First-principles data

Crystal, Space group, System, Functional, Softest optical mode frequency at q = 0 (negative if unstable) [1/cm]
rhombohedral MoTa4, "R-3m, no. 166", -, EAM (force field), 112.2
trigonal CdHgSSe, "P3m1, no. 156", -1.6% biaxial strain in the (0001) plane, Stillinger-Weber (force field), 67.96
rhombohedral BaCoLa2, "R-3m, no. 166", -, r2SCAN meta-GGA, 16.61
hexagonal NiSn8, "P-62m, no. 189", -, PET-OMat-S (machine-learned potential), 34.43
Fe2PtMnNi4, P4/mmm, -, MACE-MPA-0 (machine-learned potential), 119.0
cubic IrLiSnTi, "F-43m, no. 216", -, PET-OMat-S (machine-learned potential), 160.8
tetragonal O6RuSr2Zr, "P4/mmm, no. 123", -, SevenNet-l3i5 (machine-learned potential), -72.02
tetragonal Cu2NiSn, "P4/mmm, no. 123", -4.5% uniaxial strain along [110], HSE06 hybrid DFT, 113.2
tetragonal HfMn2Sb2, "I4/mmm, no. 139", -, HSE06 hybrid DFT, 60.96
monoclinic K2Te5, "C2/m, no. 12", -, DFT (PBEsol), 42.13
tetragonal Co3Ni5, "P4/mmm, no. 123", -, MACE-MPA-0 (machine-learned potential), 86.91
C4H10F4GeS2, P21/c, at 4.5 GPa, r²SCAN+D3(BJ), 25.11